Formula & Symmetry & Case & Method & Remark & Result \\
\hline
single gas-phase pair of neutral Re and Tl atoms & - & lowest-energy electronic solution found, interaction potential in units of the bare nucleus–nucleus Coulomb energy & scalar-relativistic r2SCAN & not checked against measurements; lacks spin-orbit coupling, which matters here & screening function φ(1.2 Å) 0.00197; screening function φ(1.3 Å) 0.00141; screening function φ(1.4 Å) 0.00101; screening function φ(1.5 Å) 0.000719; screening function φ(1.6 Å) 0.000509; screening function φ(1.8 Å) 0.000235 \\
hexagonal BN & - & Vac_{N} center, overall spin moment 0 μB when the defect charge is +1, 1 μB when it is 0 & HISS & - & configuration coordinate displacement ΔQ for the +1/0 transition 2.00 amu^½ Å; peak atomic displacement for the +1/0 charge-state pair 0.33 Å \\
breakdown of CH3C(O)2CC(O)O already adsorbed on rhodium (100) into CH3C(O)O* and CC(O)O* & - & - & rev-vdW-DF2 & - & transition-state C–C bond length for the bond being broken 2.06 Å; magnitude of the TS imaginary frequency with the slab atoms held fixed 562 cm⁻¹; Q_ads^TS (Bader, net) -1.42 e; ZPE correction to E_a,fwd -0.08 eV \\
a-InGaZnO (In:Ga:Zn = 1:1:4) & - & O atom (neighbours Zn at 1.93 Å (which has 4 O), Zn at 1.98 Å (4 O), Zn at 1.99 Å (4 O), In at 2.39 Å (5 O); 2.51 Å from the defect) at interstitial H (charge -1; as H on metal; nearest metals In at 1.8 Å, In at 2.1 Å, Zn at 2.2 Å, Zn at 2.4 Å and Zn at 3.2 Å) & HSE06 on r2SCAN geometries & such values missed their lab check; a learned potential made the glass; usually not the lowest form at this charge & oxygen-17 quadrupolar coupling C_Q -1.88 MHz; η (EFG) 0.32 \\
amorphous Ga-Zn oxide (Ga:Zn = 2:1) & - & Zn atom (with a share of the trapped electrons; neighbours O at 2.03, 2.06 and 2.44 Å; nearest metal Ga at 2.43 Å; 1.74 Å from the defect) at an O vacancy (charge 0; the missing O was bonded to 2 Ga and 1 Zn; nearest metals Ga at 1.7 Å, Zn at 1.7 Å, Ga at 2.4 Å, Ga at 3.2 Å and Ga at 3.5 Å) & r²SCAN & not checked against measurements; a learned potential made the glass; with the core hole its sign may differ & Zn 1s binding energy shift in the initial-state approximation, relative to the Zn mean in the pristine film 0.85 eV; Zn 1s BE shift (initial state only, same atom, defective minus pristine) 0.44 eV \\
α-Al2O3(0001) surface without adsorbates & - & band of the rock of CH3 bonded to Si (mixed with the antisymmetric Si-C stretch of CH3 bonded to Si; the 2nd highest in wavenumber of 3 such; 2 modes per cell) at the reacting site after the step SiMe3(NMe2) → SiMe3* + NMe2*, 1.4 nm² supercell & r2SCAN+rVV10 & other bonds also changed, which the equation doesn't show; the product may have lower forms & assigned motion's contribution to the vibrational band 52 % \\
bare monoclinic ZrO2(-111) & - & recoil ejection of O from the surface, kick 50° from the outward normal at a random open azimuth to the O atom, which has 2 O-Zr bonds to the surface and is outermost, 1.33 nm² cell at 0 K, one trajectory after a recoil of 16.78 eV & r2SCAN molecular dynamics & - & magnetization integrated over the atomic spheres of the O at 5.82 fs 0.00 μB; magnetization integrated over the atomic spheres of the O at 12.09 fs 0.00 μB; magnetization integrated over the atomic spheres of the O at 18.98 fs 0.77 μB; magnetization integrated over the atomic spheres of the O at 28.28 fs 0.92 μB; magnetization integrated over the atomic spheres of the O at 40.44 fs 1.08 μB; magnetization integrated over the atomic spheres of the O at 54.45 fs 1.18 μB \\
c-Si & - & Se_{Si}-Sb_{Si} pair, charge 0, spin 1/2, about C3v symmetry, nucleus: Sb with 3 Si at 2.54 to 2.55 Å, part of the defect, 3.94 Å from the atom with the most spin & HSE & probably depends on the cell's size & e²qQ/h for ¹²¹Sb 238 MHz; quadrupole asymmetry parameter 0.00; local spin population from Voronoi analysis 0.007 electrons; local s-channel spin population (PAW-sphere projection) 0.004 electrons; l = 1 component of the spin population in the atom's PAW sphere -0.001 electrons; atomic d spin population ρ_d (PAW sphere) 0.001 electrons \\
ScF3(100) at its fivefold site & - & reaction Sc(acnac)* + 2 F* → Sc vacancy + ScF2(acnac)(g) (acnac = 4-iminopent-2-en-2-olate) at a top Sc atom (originally bonded to 5 F), 1.62 nm² cell & r2SCAN+rVV10 & not checked against measurements; includes a rearrangement of the surface; the vacancy's form may be peculiar to r2SCAN+rVV10 & energy cost of releasing the etch product from the surface into the gas phase 5.29 eV \\
polar orthorhombic HfO2 (space group Pca2_1) with 9.38% of the cations replaced by La and 9.38% by V & - & fully relaxed Hf26La3V3O64 supercell, one special quasi-random structure & LDA & - & average clamped static dielectric constant 29.3; long-axis (a) static dielectric constant, strain-clamped 24.3; low-frequency dielectric constant along [010], clamped cell 30.4; static dielectric tensor component ε_33 at fixed strain, with 3 along the polar axis c 33.2 \\
bilayer of GaSe-type GaInS2 (S-Ga-In-S from the bottom) on GaSe-type GaInS2 (S-In-Ga-S from the bottom) sliding from AbbA BaaB to AbbA CbbC stacking & - & sites labeled bottom to top, uppercase for anions and lowercase for cations & r2SCAN+rVV10 & not checked against measurements & lattice constant set equal to that of the freestanding monolayer 3.709 Å; magnitude of the electrostatic potential step across a lone GaSe-type GaInS2 layer on this lattice 0.405 V; interlayer binding energy (in AbbA BaaB stacking) 15.10 meV/Å²; ΔE_s per unit cell, starting from AbbA BaaB stacking 17.26 meV per unit cell; sliding barrier per area (out of AbbA BaaB stacking) 1.448 meV/Å²; energy barrier for layer sliding from AbbA CbbC stacking 15.75 meV per unit cell \\
excess Ga atom in non-crystalline Zn2SiO4 & - & +3 charge state, Fermi level at the middle of the gap, averaged over supercells using the most stable site in each & HSE06 on r2SCAN geometries & not checked against measurements; a learned potential made the glass & solution energy relative to a free Ga atom -4.84 eV \\
one F atom replacing one O atom in amorphous In-Ga-Zn oxide (In:Ga:Zn atomic ratio 1:4:1) & - & - & HSE06 (relaxed in HSE06) & a learned potential made the glass; not checked against measurements; some of the neutral vacancies are shallow in r2SCAN, and may ionise in a larger cell & standard deviation over sites of the Fermi level, counted upwards from the conduction band minimum, at which the ion takes two electrons and parts into a neutral O vacancy and a distant ion (charge +1) 0.28 eV \\
F diffusion along the Σ3 (110) twist grain boundary in bcc W & - & - & RPBE & the same calculation in r2SCAN missed its lab check & barrier to interstitial diffusion of F along [1-12] 0.65 eV; barrier to interstitial diffusion of F along [1-1-1] 0.70 eV \\
SiH3CH3(ads) → SiH2CH3(ads) + H(ads) on MoSi2(112) (tetragonal, Si termination, O precoverage 12.1 nm⁻²) & - & 1.24 nm² surface supercell & harmonic transition-state theory on rev-vdW-DF2 & this method missed its lab check on clean surfaces' barriers; the layer has a lower arrangement that the search missed; the surface itself rearranges; may include a further rebuilding of the surface & log10 of the reactive uptake coefficient at 300 °C, excluding site blocking by the layer -9.8 \\
alpha-quartz SiO2 & P3221 & Mg on Si's site next to Mg on Si's site, charge -1, spin 1/2, about C1 symmetry, nucleus: Si with 4 O at 1.60 to 1.61 Å, 6.6 Å from the atom with the most spin & HSE & the isotropic part lacks core polarization & eigenvalue of A(²⁹Si) closest to zero -0.38 MHz; median-magnitude eigenvalue of A(²⁹Si) -0.43 MHz; largest-magnitude principal component of A(²⁹Si) -0.66 MHz \\